Simulation summary

Ca2InN2 in C2/m by r²SCAN → V/N 17.4 Å^3/atom
AgCuHgSiS4 in I-4, no. 82 by r²SCAN → root-mean-square displacement of silicon along the c axis at 298 K 0.093 Å, root mean square atomic displacement (Si, ⊥ c, 298 K) 0.090 Å, root-mean-square displacement of sulfur along the c axis at 298 K 0.110 Å, root mean square atomic displacement (S, ⊥ c, 298 K) 0.109 Å
C10H6B2N4F4 in C2/m by r2SCAN+rVV10 → average C Bader charge 0.18 e, average H Bader charge 0.16 e
MnCoRhGa in F-43m, no. 216 by r2SCAN with spin–orbit coupling → μ_orb of Mn (spins ∥ [1 −1 1]) 0.020 Bohr magnetons, μ_orb of Co (spins ∥ [1 −1 1]) 0.038 Bohr magnetons, μ_orb of Mn (spins ∥ [110]) 0.021 Bohr magnetons, μ_orb of Co (spins ∥ [110]) 0.039 Bohr magnetons
MoO3/MoSi2N4 bilayer by r2SCAN+rVV10 (remark: unreliable, as it has next to no gap) → interfacial distance 2.802 Å
ZnInAsSe in R3m, no. 160 by r2SCAN+rVV10 → root-mean-square displacement of selenium along the c axis at 298 K 0.106 Å, root mean square atomic displacement (Se, ⊥ c, 298 K) 0.105 Å
CaCd2P2 in P-3m1, no. 164 by r²SCAN → h⁺ polaron eff. mass 0.49 mₑ
scheelite-type SrZnF4(112)/orthorhombic Cd2GeAs4(001) heterojunction by r2SCAN+rVV10 with HSE06 band edges → valence band step from Cd2GeAs4 to SrZnF4 -5.69 eV, conduction band step from Cd2GeAs4 to SrZnF4 1.23 eV
La3PdZn3 in Imm2, no. 44 by r²SCAN → principal EFG component Vzz at the Pd site 14.5 ×10²¹ V/m², asymmetry parameter of the electric field gradient at Pd 0.03, size of the Pd NMR quadrupolar coupling CQ 231 MHz, highest pure quadrupole resonance frequency of palladium 69.2 MHz
Ag(111) on SiO2(0001) (quartz structure) by r2SCAN+rVV10 → film–substrate separation 3.08 Å
gold trifluoride in R-3c, no. 167, Au-197 Mossbauer data by r²SCAN → Mössbauer quadrupole splitting of gold -0.09 mm/s, principal EFG component Vzz at the Au site -0.87 ×10²¹ V/m², asymmetry parameter of the electric field gradient at Au 0.00
FeNi2Ir in Pmmn, no. 59, Ir-193 Mossbauer data by r²SCAN → Mössbauer quadrupole splitting of iridium -0.81 mm/s, principal EFG component Vzz at the Ir site -5.16 ×10²¹ V/m², asymmetry parameter of the electric field gradient at Ir 0.27
MnRhCuAu in I-4m2, no. 119 by r²SCAN → principal EFG component Vzz at the Au site 17.9 ×10²¹ V/m², asymmetry parameter of the electric field gradient at Au 0.00
Y2Co2Zn in C2/c, no. 15 by r²SCAN → mean spins by Hirshfeld partitioning (Co) 0.97 μB
C6N4S2Cl2 in P21/c by r2SCAN+rVV10 shifted to the HSE06 gap → linear absorption coefficient (direct transitions, 589 nm) 23 per μm
WMo2Se4S2 in P3m1, no. 156, electron transport by HSE06 with spin–orbit coupling → (S²σ/τ)_max at room temperature subject to abs(S) ≥ 100 μV/K 5.6 ×10¹⁰ W/(m K² s), (S²σ/τ)_max at T = 600 K subject to abs(S) ≥ 100 μV/K 11 ×10¹⁰ W/(m K² s), (S²σ/τ)_max at T = 900 K subject to abs(S) ≥ 100 μV/K 21 ×10¹⁰ W/(m K² s)
CrZn6 in Fm-3m, no. 225 by r2SCAN with spin–orbit coupling → Cr orbital magnetic moment (spin quantization axis along c) -0.019 Bohr magnetons, m_orb(Cr) for M ∥ a -0.018 Bohr magnetons
MgCd4Te5 in I-4m2, no. 119 by r2SCAN with spin–orbit coupling → undoped thermopower at 600 K with ∇T along a -709 μV/K, intrinsic c-axis thermopower at 600 K -816 μV/K
beta-lanthanum disulfide by HSE06 with spin–orbit coupling → σ/τ (undoped, 600 K) 2.4e-05 ×10¹⁸ per Ω m s
CaFeSn(PO4)3 in R3c, at 300 K by r2SCAN+U → 90% thermal conductivity accumulation frequency 169 cm-1
RbCeMnO4 in Imma, no. 74 by r2SCAN with spin–orbit coupling → m_orb(Mn) for M ∥ a -0.017 Bohr magnetons
Ni3Ir2Pt2 in C2/m, no. 12, Ir-193 Mossbauer data by r²SCAN → Mössbauer quadrupole splitting of iridium -0.38 mm/s, principal EFG component Vzz at the Ir site -2.40 ×10²¹ V/m², asymmetry parameter of the electric field gradient at Ir 0.42
alpha-Bi2O3 in P21/c, Sn on Bi's site, site 4e at 0.02 0.18 0.36 by r2SCAN with HSE06 band edges → emission linewidth at room temperature for hole capture by the -1 charge state 0.55 eV
Sc3BrCl7 in Cm, no. 8 by r²SCAN → spin wave stiffness D 327 meV Å², magnetic exchange stiffness (Aex) 0.47 pJ/m
cotunnite-type CaH2 in Pnma, Gd on Ca's site by r2SCAN with HSE06 band edges (remark: further charges may be stable; 4f levels left out) → (+/0) donor level below the conduction band 0.31 eV
TiSn9O20 in C2/m, no. 12, aluminum on the tin site, site 2c at 0 0 0.5, in the growth that favours it most by r2SCAN with HSE06 band edges (remark: further charges may be stable) → formation energy for EF in the middle of the band gap 1.38 eV
HfCo2Pd in P4/mmm, no. 123 by r²SCAN → C66 75.1 GPa
AgCuSnF6 in P-31c by r²SCAN → per-atom electron population of the occupied Cu(3d) states 9.9
LuBiO3 in R3c, no. 161, mobile holes (h⁺) by HSE06 with spin–orbit coupling → peak relaxation-time-normalized power factor at room temperature 21 ×10¹⁰ W/(m K² s), peak relaxation-time-normalized power factor at 600 K 32 ×10¹⁰ W/(m K² s), peak relaxation-time-normalized power factor at 900 K 32 ×10¹⁰ W/(m K² s)
Rb5InPb8 in R-3m, no. 166, electron transport by r2SCAN with spin–orbit coupling (remark: The undoped crystal's own electrons and holes change the coefficient by 10 μV/K or more up to 10¹⁹ per cm³ at 600 K and up to 10²⁰ at 900 K, and the second set's often at heavier doping and lower temperature too. Those values hang on the gap, and on giving electrons and holes the same relaxation time. r2SCAN usually makes a gap too narrow. HSE06 gives these bands a gap of 0.50 eV) → thermopower at 900 K for a doping level of 1e+18 cm⁻³ 0 μV/K
monoclinic strontium zinc tungstate, tungsten-on-zinc antisite by r2SCAN with HSE06 band edges (remark: further charges may be stable; The perfect crystal gains by a distortion that a defect or a carrier set off in another calculation, so it is probably unstable at 0 K, and these numbers are for the undistorted form) → zero-phonon energy for hole capture at a centre of charge +1 3.60 eV, relaxation energy for hole capture in charge state +1 0.66 eV, mean phonon energy ħω for hole capture at q = +1 64 meV, lower-bound Huang-Rhys factor for capture of a hole by the defect with charge +1 10.4, classical energy barrier for hole capture by multiphonon emission at charge +1 3.28 eV, luminescence band maximum for radiative capture of a hole by the defect with charge +1 2.94 eV
Ca3NS in C2/c by r²SCAN → mh* (3° from a*) 4.9 mₑ, mh* along b 5.8 mₑ, hole mass 3° off the c-axis 23 mₑ